Calculated properties

H_i in a-In-W-O (In:W = 5:1), charge +1, as a hydroxyl whose O is bonded to In at 2.10 Å, In at 2.12 Å, In at 2.43 Å, with the next O 1.72 Å from H by DFT (r2SCAN) (remark: a learned potential made the glass; this method's wavenumbers just missed their lab check) => harmonic O-H stretch wavenumber 3412 cm-1, O-H bond length 0.980 Å, Bader charge of H 0.61 e
hydrogen interstitial defect in amorphous In-Al-Zn oxide of metal composition In:Al:Zn = 3:1:2, charge +1, as a hydroxyl whose O is bonded to Zn at 2.00 Å, In at 2.27 Å, In at 2.37 Å, with the next O 2.04 Å from H by DFT (r2SCAN) (remark: a learned potential made the glass; this method's wavenumbers just missed their lab check) => harmonic O-H stretch wavenumber 3496 cm-1, O-H bond length 0.978 Å, Bader charge of H 0.59 e
interstitial H in amorphous In-Si oxide (In:Si = 14:1), charge +1, as a hydroxyl whose O is bonded to In at 2.18 Å, In at 2.18 Å, In at 2.27 Å, with the next O 1.41 Å from H by DFT (r2SCAN) (remark: a learned potential made the glass; this method's wavenumbers just missed their lab check) => harmonic O-H stretch wavenumber 2042 cm-1, O-H bond length 1.057 Å, Bader charge of H 0.64 e
H_i in a-In-Sn-O (In:Sn = 9:1), charge +1, as a hydroxyl whose O is bonded to In at 2.18 Å, In at 2.18 Å, with the next O 1.65 Å from H by DFT (r2SCAN) (remark: a learned potential made the glass; this method's wavenumbers just missed their lab check) => harmonic O-H stretch wavenumber 3222 cm-1, O-H bond length 0.987 Å, Bader charge of H 0.61 e
H_i in a-In-Nb-O (In:Nb = 5:1), charge +1, as a hydroxyl whose O is bonded to In at 2.20 Å, In at 2.22 Å, In at 2.29 Å, with the next O 1.54 Å from H by DFT (r2SCAN) (remark: a learned potential made the glass; this method's wavenumbers just missed their lab check) => harmonic O-H stretch wavenumber 2723 cm-1, O-H bond length 1.014 Å, Bader charge of H 0.62 e